DFT results

compound  symmetry  functional  result  lab value
tetragonal cobalt(II) selenide  -  DFT-r2SCAN  D_calc 5.75 g/cm3; energy relative to the most stable decomposition products 86 meV atom⁻¹; E_coh 3.84 eV/atom; electronic density of states at the Fermi level N(E_F) 0.47 per eV per atom  CoSe (P63/mmc): cohesive energy 721 kJ/mol (heats of formation); CoSe (freboldite, P63/mmc): density 7.56 g/cm³ (X-ray density)
rhombohedral SnCs2I3Br3  R3m  r²SCAN+rVV10  D_calc 4.67 g/cm3; energy relative to the most stable decomposition products 13 meV atom⁻¹; E_coh 2.79 eV/atom  -
Mn2NbN3  Cc  DFT-r2SCAN  D_calc 5.27 g/cm3; energy relative to the most stable decomposition products 17 meV atom⁻¹; E_coh 5.37 eV/atom  -
monoclinic Co2Cs8S5Br3  Cm  DFT-r2SCAN  D_calc 3.73 g/cm3; energy relative to the most stable decomposition products 62 meV atom⁻¹; E_coh 3.19 eV/atom  -
hexagonal GST124  R-3m  r²SCAN+rVV10  D_calc 6.33 g/cm3; energy relative to the most stable decomposition products 2 meV atom⁻¹; E_coh 2.91 eV/atom  density 6.467 g/cm³ (stable, layered, calculated from lattice parameters)
orthorhombic C2N2Se2  P2_12_12  r²SCAN+D4  D_calc 2.89 g/cm3; energy relative to the most stable decomposition products 613 meV atom⁻¹  -
trigonal Bi2Ge2Te5  -  r²SCAN+rVV10  D_calc 7.14 g/cm3; energy relative to the most stable decomposition products 35 meV atom⁻¹; E_coh 3.01 eV/atom  density 7.28 g/cm³ (trigonal, 87 K, from X-ray cell)
NbBr4  Cmce  r²SCAN+rVV10  D_calc 4.83 g/cm3; energy relative to the most stable decomposition products 30 meV atom⁻¹; E_coh 3.57 eV/atom  NbBr4 (phase not stated): density 4.72 g/cm³
cubic Ag2O  Pn-3m  DFT-r2SCAN  D_calc 7.15 g/cm3; E_coh 3.01 eV/atom  density 7143 kg/m³ (290 K), cohesive energy 849.32 kJ/mol (enthalpy of atomisation at 298.15 K)
VCrFeSb3  R3c  DFT-r2SCAN  D_calc 7.00 g/cm3; E_coh 3.47 eV/atom; electronic density of states at the Fermi level N(E_F) 0.36 per eV per atom  -
ScS  P63/mmc  DFT-PBE  D_calc 3.58 g/cm3; E_coh 5.50 eV/atom; electronic density of states at the Fermi level N(E_F) 0.40 per eV per atom  ScS (Fm-3m): density 3.59 g/cm³ (pycnometry)
tetragonal MnLiS2  I4_1/amd  DFT-r2SCAN  D_calc 3.22 g/cm3; E_coh 3.83 eV/atom  -
tetragonal K3SbO4  I-42m  DFT-r2SCAN  D_calc 3.11 g/cm3; E_coh 3.74 eV/atom  -
hexagonal CdAuTb  P-62m  DFT-PBE  D_calc 11.20 g/cm3; electronic density of states at the Fermi level N(E_F) 0.71 per eV per atom  -
tetragonal SnCdCs2Te4  I-42m  r²SCAN+rVV10  D_calc 5.39 g/cm3; energy relative to the most stable decomposition products -27 meV atom⁻¹; E_coh 2.87 eV/atom  -
W2NiB2  Immm  DFT-r2SCAN  D_calc 14.54 g/cm3; energy relative to the most stable decomposition products -36 meV atom⁻¹; E_coh 7.05 eV/atom; electronic density of states at the Fermi level N(E_F) 0.29 per eV per atom  -
orthorhombic potassium aurate  Cmcm  r²SCAN+rVV10  D_calc 6.15 g/cm3; energy relative to the most stable decomposition products 30 meV atom⁻¹; E_coh 3.52 eV/atom  KAuO2 (Pmmm): density 7.06 g/cm³ (X-ray powder diffraction)
orthorhombic W2VCrO8  Cmmm  r²SCAN+U  D_calc 7.67 g/cm3; energy relative to the most stable decomposition products -11 meV atom⁻¹  -
Ca5Ge3H  I4/mcm  DFT-r2SCAN  D_calc 3.24 g/cm3; energy relative to the most stable decomposition products -13 meV atom⁻¹; E_coh 3.45 eV/atom; electronic density of states at the Fermi level N(E_F) 0.45 per eV per atom  -
Gd2NF2  P-3m1  DFT-r2SCAN  D_calc 8.29 g/cm3; energy relative to the most stable decomposition products 77 meV atom⁻¹; E_coh 5.91 eV/atom; electronic density of states at the Fermi level N(E_F) 0.34 per eV per atom  -
cubic Al2RuMn  Fm-3m  DFT-r2SCAN  D_calc 6.42 g/cm3; energy relative to the most stable decomposition products 34 meV atom⁻¹; E_coh 4.72 eV/atom; electronic density of states at the Fermi level N(E_F) 0.42 per eV per atom  -
Zr2Al  Fddd  DFT-PBE  D_calc 5.62 g/cm3; energy relative to the most stable decomposition products 119 meV atom⁻¹; E_coh 5.53 eV/atom; electronic density of states at the Fermi level N(E_F) 0.96 per eV per atom  Zr2Al (phase not stated): density 5.654 g/cm³ (X-ray density)
δ-yttrium dihydride  -  DFT-r2SCAN  D_calc 4.29 g/cm3; energy relative to the most stable decomposition products -27 meV atom⁻¹; E_coh 3.73 eV/atom; electronic density of states at the Fermi level N(E_F) 0.22 per eV per atom  density 4.29 g/cm³ (fcc)
tetragonal GaCd2AgTe4  I-42m  DFT-r2SCAN  D_calc 5.76 g/cm3; energy relative to the most stable decomposition products 5 meV atom⁻¹; E_coh 2.56 eV/atom  -